Compound & Symmetry & Case & Theory & Remark & Result \\
\hline
pair of bare W(110) and, as its reference, amorphous SiO$_{2}$ with 4.1 OH/nm² & - & initial uptake of bis(cyclopentadienyl)dimethylhafnium after the inhibitor bis(dimethylamino)dimethylsilane (100 Pa; a full layer wherever it stays), precursor at 10 Pa & transition-state theory on rev-vdW-DF2//r²SCAN+rVV10 (no better than guessing on published processes) & this method missed its lab check on sticking probabilities; first steps on ideal surfaces, not a film's selectivity; one patch of a glass that a learned potential made; the limits are for a further step that takes 1 s or no time; the slab has a lower form; this approach missed its lab check on selectivity; uptake on SiO2 is rough; uptake on W(110) is rough & lower estimate of log10 of the relative uptake rate, W(110) vs. SiO$_{2}$, at T = 150 °C -12.4; lower estimate of log10 of the relative uptake rate, W(110) vs. SiO$_{2}$, at T = 250 °C -12.7; upper limit of the common logarithm of the uptake rate on W(110) divided by that on SiO$_{2}$, 150 °C -6.6; upper limit of the common logarithm of the uptake rate on W(110) divided by that on SiO$_{2}$, 250 °C -5.6 \\
the gas-phase dissociation VCl3(NHMe)⁺ → VCl2(NHMe)⁺ + Cl & - & - & ωB97M-V//ωB97X-D3(BJ) & not checked against measurements; the double hybrid and the other functionals disagree; the ion is at best metastable & D(0 K) 2.80 eV \\
gas-phase dissociative ionization e⁻ + Pd(hfac) → Pd + hfac⁺ (rearranged) + 2 e⁻ & - & hfac: hexafluoroacetylacetonato & ωB97M-V//ωB97X-D3(BJ) & not checked against measurements & thermochemical threshold at 0 K 12.77 eV \\
triclinic Ge$_{4}$Se$_{3}$S & P$\bar{1}$, No. 2 & C at an interstitial site (C$_{i}$), an ordered alloy & r²SCAN+rVV10 & - & Bader charge on C for defect charge state q = +2 -0.93 e; Bader charge on C for defect charge state q = +1 -0.96 e; Bader charge on C for defect charge state q = 0 -1.04 e; Bader charge on C for defect charge state q = -1 -1.09 e; Bader charge on C for defect charge state q = -2 -1.14 e \\
regular Ge-Ge bond near the nitrogen-incorporated GeO$_{2}$/Ge(001) interface & - & 1.1 Å into the Ge from interface 2, total charge +1, reaction: Ge-H-Ge → Ge-Ge + H on a nearby anion & r²SCAN + harmonic transition-state theory & one path at one site in one model; only H's modes are counted; no tunnelling; not checked against measurements & k$_{H}$/k$_{D}$ for the forward reaction at 125 °C 1.6; k$_{H}$/k$_{D}$ for the forward reaction at 400 °C 1.5 \\
fragmentation of gas-phase GaH(OH)⁺ to OH⁺ and neutral GaH & - & - & ωB97M-V//ωB97X-D3(BJ) & not checked against measurements & D(0 K) 8.58 eV \\
Ir + Bi system (two neutral atoms in free space) & - & lowest electronic state found, head-on collision, by centre-of-mass energy & scalar-relativistic ωB97M-V & not checked against measurements; lacks spin-orbit coupling, which matters here & r$_{min}$ at 1 eV 1.997 Å; r$_{min}$ at 3 eV 1.919 Å; r$_{min}$ at 10 eV 1.770 Å; r$_{min}$ at 30 eV 1.574 Å; r$_{min}$ at 100 eV 1.311 Å \\
CNH* ⟶ CN* + H* at the Ni-terminated (100) facet of δ-phase Ni$_{2}$Si (lattice constants b < a < c) & - & - & harmonic transition-state theory on r²SCAN+rVV10//rev-vdW-DF2 & the same calculation in rev-vdW-DF2 missed its lab check on barriers & log10(k$_{1}$/s⁻¹), forward step, T = 200 °C 5.2; log10(k$_{1}$/s⁻¹), forward step, T = 300 °C 6.6; log10(k$_{1}$/s⁻¹), forward step, T = 400 °C 7.6; log₁₀(k_−1/s⁻¹), reverse step, per site with θ = 1 for each reacting adsorbate, T = 300 °C 4.2 \\
oxidative attack of HO$_{2}$⁻ on the Si–Si bond of the Si(SiH$_{3}$)$_{2}$(OH)–SiH$_{3}$ cluster model of Si in water & - & 4 further explicit waters, etchant at 1 mol/L, multistep oxidation & ωB97M-V/SMD//B3LYP-D4 & this method missed its lab check & Gibbs free energy barrier at 25 °C (largest rise from the reactants or any preceding minimum) 34.9 kJ/mol; per-bond log10 TST rate (rate in s⁻¹) for 1 M etchant at T = 25 °C 6.7; per-bond log_10(k$_{TST}$/L mol⁻¹ s⁻¹) at 25 °C in the dilute limit 9.1 \\
(2×1)-reconstructed Si(100) carrying one H on every dimer atom & - & etch step Br2(g) → Br (on its neighbour Si) + Br (on the site's own Si), with the surface's Si-Si parted (the first reaction of Br2 near the Si-Si back bond of (*Si)2(*SiH)SiH), 1.18 nm² cell & r²SCAN+rVV10 & this method missed its lab check on barriers; another bond may react more easily & activation energy E$_{a}$, referenced to the adsorbed state 0.41 eV; transition-state energy relative to the separated reactants 0.04 eV; reverse activation energy 2.70 eV; max_(i<j) (E$_{j}$ − E$_{i}$) along the reaction path 0.41 eV \\
OH-terminated amorphous HfO$_{2}$ (6.7 OH nm⁻²) & - & Mo atom (bonded to 2 O and 2 Cl, and to 2 O of the surface) of intact adsorbed MoO2Cl2, coverage 0.84 per nm² & r²SCAN+rVV10 & one small patch, and a learned potential made the glass & smallest bonded Mo–O distance 1.69 Å; maximum Mo–O bond length 1.75 Å; smallest bonded Mo–Cl distance 2.30 Å; maximum Mo–Cl bond length 2.46 Å; smallest r(Mo–O) to a substrate atom 2.07 Å; maximum Mo–O bond distance to the substrate 2.27 Å \\
H-covered Al(111) at a coverage of 3.6 H atoms/nm², starting from the clean surface & - & 0.83 nm² cell & RPBE//r²SCAN+rVV10 & r2SCAN+rVV10 missed its lab check on level shifts & Φ 4.20 eV; work function shift with respect to the unmodified surface 0.18 eV \\
amorphous Ga2O3 & - & O atom (bonded to 3 Ga; 3.03 Å from the defect) at an O vacancy holding one H (charge +1; as H on metal; the missing O was bonded to 3 Ga; nearest metals Ga at 1.8 Å, Ga at 2.0 Å, Ga at 2.3 Å, Ga at 3.1 Å and Ga at 3.2 Å) & r2SCAN & such values missed their lab check; a learned potential made the glass & nuclear quadrupole coupling constant C_Q of ¹⁷O 5.54 MHz; quadrupolar asymmetry parameter η$_{Q}$ 0.74 \\
amorphous SiO2 with 4.1 OH per nm², carrying the product of O-H* + Mo(PhEt)2 → O-Mo(PhEt)(PhEt·H)* & - & reaction Mo(PhEt)(PhEt·H)* + H2 → MoH(PhEt)* + PhEt·H2, 1.45 nm² cell & r²SCAN+rVV10 & not checked against measurements; a lower path may exist; one patch of a glass that a learned potential made; the precursor's own reaction is doubtful; the slab has a lower form & activation energy E$_{a}$ referenced to the adsorbed state 0.87 eV; transition-state energy relative to the separated reactants 0.79 eV \\
dissociation of gaseous TiF$_{2}$(NH$_{2}$) into TiF$_{2}$ and NH$_{2}$ & - & - & CCSD(T)//ωB97X-D3(BJ) & not checked against measurements & bond dissociation energy D_0 4.25 eV \\
Ag adatom on a free-standing 1H-MoS$_{2}$ monolayer containing a single top-layer S vacancy & - & - & RPBE on r²SCAN+rVV10 geometries & not checked against measurements & permeation barrier through the sheet from the upper side, relative to the adsorption site where the atom lands 6.40 eV; permeation barrier through the sheet from the lower side, relative to the adsorption site where the atom lands 5.20 eV \\
NO* + * → N* + O* on Co(0001), with * a surface site & - & - & r²SCAN+rVV10//rev-vdW-DF2 & the same calculation in rev-vdW-DF2 missed its lab check & activation barrier relative to the adsorbed reactant 0.91 eV \\
gas-phase dissociative ionization e⁻ + Cu(OH)(dmap) → Cu(dmap) + OH⁺ + 2 e⁻ & - & dmap: 1-dimethylamino-2-propoxo & ωB97M-V//ωB97X-D3(BJ) & not checked against measurements & thermochemical threshold at 0 K 16.26 eV \\
wurtzite GaN & P63mc & Cd on Ga's site & DD-RSH-CAM & this method missed its lab check & upper limit of the stable charge-state range 1 e; minimum stable charge q$_{min}$ -1 e \\
the gas-phase dissociation CBrI → CI + Br & - & - & r²SCAN-D4//ωB97X-D3(BJ) & not checked against measurements & bond dissociation energy D_0 2.80 eV \\
gas-phase ion-pair formation e⁻ + Nb(NtBu)(NEt2) → Nb(NtBu)⁻ + NEt2⁺ (rearranged) + e⁻ & - & - & ωB97M-V//ωB97X-D3(BJ) & not checked against measurements; a ground state's spin is unsure & thermochemical threshold at 0 K 7.48 eV \\
Al_W substitutional defect at the (103) symmetric [010]-tilt grain boundary in C11b WSi$_{2}$ & - & substituting for W on the boundary plane, one solute atom per 1.00 nm² & r2SCAN & not checked against measurements & solute segregation energy, referenced to a substitutional site in bulk WSi$_{2}$ (negative values favour segregation) 0.12 eV \\
decomposition of adsorbed CNC(CH₃)NC to adsorbed CH₃CNC and adsorbed CN on the Ru(101̄5) surface & - & - & harmonic transition-state theory on r²SCAN+rVV10//rev-vdW-DF2 & the same calculation in rev-vdW-DF2 missed its lab check on barriers & log10(k$_{1}$/s⁻¹), forward step, T = 200 °C 6.7; log10(k$_{1}$/s⁻¹), forward step, T = 300 °C 7.9; log10(k$_{1}$/s⁻¹), forward step, T = 400 °C 8.7; log₁₀(k_−1/s⁻¹), reverse step, per site with θ = 1 for each reacting adsorbate, T = 300 °C 0.6 \\
lone Mo atom on unsupported monolayer 1H-MoS$_{2}$ with one S vacancy on the upper face, under 2% in-plane biaxial tension & - & - & RPBE on r²SCAN+rVV10 geometries & not checked against measurements; the top is a crossing of two electronic states & permeation barrier through the sheet from the upper side, relative to the adsorption site where the atom lands 2.66 eV; permeation barrier through the sheet from the lower side, relative to the adsorption site where the atom lands 0.64 eV \\
formation of the Cl⁺ fragment ion from gaseous SnClI$_{2}$⁺ by neutral loss of SnI$_{2}$ & - & - & ωB97M-V//ωB97X-D3(BJ) & not checked against measurements & D(0 K) 7.13 eV \\
reaction Rh(acac)(cod)* → Rh(cyclo[CH2CH2CHCHCH2CHCHCH])(acac)* + H* on Rh(111) precovered with 5.1 H per nm² & - & 1.57 nm² cell, acac: acetylacetonate, cod: 1,5-cyclooctadiene & harmonic transition-state theory on RPBE//rev-vdW-DF2 & any barrier to entering the layer is left out; may be too fast, as any rise to the separated fragments isn't counted & log10(s$_{r}$) at 300 °C, with s$_{r}$ the reactive sticking coefficient without blocking by the layer -22.1 \\
bare W(110) & - & HfCl4 adsorbed on a full inhibitor layer of pyrrole (bound by pyrrole → C4H4N* + ½ H2; 4.7 per nm²), less one molecule per cell,, 1.48 nm² cell & optB88-vdW//r²SCAN+rVV10 & not checked against measurements & adsorption energy for molecular (undissociated) adsorption, negative if favourable -1.24 eV \\
cubic CaF$_{2}$ & - & W at an interstitial site (W$_{i}$), with the pure elements as reservoirs & HSE06 & a lower state may be missing; the guest may have taken a host atom's site; an unsure finite-size correction; a hybrid suits this metal reservoir poorly; not checked against measurements & formation energy (charge +5, Fermi level at VBM) -13.10 eV \\
CHCCHCHCCH adsorbed on Mo(111) & - & - & optB88-vdW//rev-vdW-DF2 & the same calculation in rev-vdW-DF2 missed its lab check & adsorption energy (negative values indicate binding) -6.81 eV; formation energy referenced to gas-phase CH$_{4}$ and H$_{2}$ 4.42 eV \\
N on O's site in amorphous InGaZnO4 & - & at an O site originally bonded to In at 2.05 Å, In at 2.06 Å, In at 2.12 Å, Fermi level at the conduction band minimum, against ½N2 and ½O2 & DD-PBE0 & a learned potential made the glass; not checked against measurements, and a related check on crystals missed; one site in one model; includes a lasting rearrangement of the glass & E$_{f}$ (q = +1) 6.23 eV \\
monoclinic ZrO$_{2}$ & - & O-site S (S$_{O}$), on the O site with 3 Zr neighbours at a mean 2.09 Å, net spin 1 μB at charge +3 and 0 μB at charge +2, in a metastable form at charge +2 & HSE06 & it has rearranged away from the named sites; one charge is never the lowest (negative U); such barriers missed their lab check, and real ones can be far lower & classical thermal barrier for electron capture from the 1D configuration-coordinate model, starting charge state +3 2.17 eV; Marcus barrier for conduction-band electron capture by the +3 charge state 2.38 eV \\
Hf$_{0.5}$Zr$_{0.5}$O$_{2}$:(La,Ta) in the polar Pca2₁ phase, on 3.12% and 3.12% of cation sites respectively & - & stress-free, one quasi-random Hf15Zr15LaTaO64 cell, lowest unconstrained path found for polarization reversal in 32 formula units & HSE06 on r²SCAN+rVV10 geometries & not checked against measurements & activation barrier for ferroelectric switching 48.8 meV per formula unit \\